DFT results

r²SCAN+rVV10 predicts that Tl2ScGaCl6 (thallium scandium gallium chloride) [R-3, no. 148] has a shortest Sc–Cl distance of 2.48 Å, a shortest Ga–Cl distance of 2.91 Å and a shortest Tl–Cl distance of 3.18 Å.

r2SCAN meta-GGA gives K3SmF6 (potassium samarium fluoride) [P2_1/c, no. 14] an E(VB) − E(VB−1) of 0.00 eV.

r2SCAN meta-GGA gives ZnHf4N2S [P-6m2, no. 187] a Fermi-level density of states g(EF) in the presence of SOC of 0.28 per eV per atom and an E_coh (SOC) of 6.11 eV/atom.

r2SCAN meta-GGA gives the La-Ag-Al compound La2Ag4Al5 [Immm, no. 71] an elastic tensor component C11 of 154 GPa, an elastic tensor component C12 of 56.7 GPa, an elastic tensor component C13 of 53.6 GPa, an elastic tensor component C22 of 147 GPa, an elastic tensor component C23 of 47.1 GPa and an elastic tensor component C33 of 101 GPa.

r²SCAN shifted to the HSE06 gap gives LiTlHgF6 [P-31c] an E_onset (direct absorption, α = 1/μm) of 4.16 eV, a theoretical optical absorption onset relative to Eg of 0.68 eV, an E_onset (direct absorption, α = 10/μm) of 5.07 eV, a linear absorption coefficient (direct transitions, 589 nm) of 0.00 per μm and an ideal solar conversion efficiency of a 0.5 micron thick PV cell without phonon-assisted absorption of 0.0 %.

r²SCAN+U predicts that Y2V3O9 (yttrium vanadium oxide) [P2_1, no. 4] has a B0 of 162 GPa.

r²SCAN+rVV10 predicts that Sr6Te5Se [C2/m] has an elastic tensor component C46 of 10.8 GPa.

r2SCAN meta-GGA predicts that the Ti-Ag-Au compound Ti2AgAu [P4mm, no. 99] has a mean atomic volume of 16.8 Å^3/atom.

r2SCAN meta-GGA predicts that the Mn-Fe compound Mn3Fe13 [Amm2, no. 38] has a 3d-projected electron count per Mn site in the occupied bands of 5.7, a centre of gravity of the occupied Mn 3d states with respect to the Fermi energy of -2.76 eV, a 3d-projected electron count per Fe site in the occupied bands of 6.8 and a centre of gravity of the occupied Fe 3d states with respect to the Fermi energy of -2.37 eV.

r²SCAN + spin-orbit coupling gives Cd3(AsO4)2 [P-1, no. 2] a SOC-induced valence-band spin splitting of 0.00 meV, a coefficient α of the SOC-induced valence-band spin splitting of 0.00 eV Å, a magnitude of the conduction-band spin splitting of 0.00 meV and a linear spin-splitting coefficient of the conduction band of 0.00 eV Å.

r2SCAN meta-GGA gives Hf2IrN2 (hafnium iridium nitride) [I4/mmm, no. 139] a CIE 1976 lightness of 63, an a* of 4, a yellowness (b*) of 2 and a CIELAB chroma C* of 5.

r²SCAN+rVV10 gives Na3BaEu2BiSb2 [Amm2, no. 38] an effective mass of holes in the a direction of 20 m0 and an effective mass of holes in the c direction of 47 m0.

r²SCAN+rVV10 gives the Ba-Sr-Bi compound BaSrBi [F-43m, no. 216] a Fermi-level density of states g(EF) in the presence of SOC of 0.55 per eV per atom.

r²SCAN+U+rVV10 shifted to the HSE06 gap gives Rb2WI6 (rubidium tungsten iodide) [I4/m, no. 87] a n(0) of 2.40, an optical permittivity ε_opt of 5.76, a n(589 nm) of 2.14, a long-wavelength Δn of 0.406, a birefringence Δn at 589 nm of 0.175 and an E_onset (direct absorption, α = 1/μm) of 1.05 eV.

r2SCAN meta-GGA predicts that the Ba-Sr-Mg-Al compound BaSrMgAl [F-43m, no. 216] has a real permittivity ε′ at 633 nm of -4.6 and an Im(ε) at 633 nm of 21.

r2SCAN meta-GGA gives Sr5O4 (strontium oxide) [I4/m, no. 87] an E_above_hull of 94 meV/atom, a cohesive energy of 4.81 eV/atom and a crystallographic density Dx of 4.60 g/cm^3.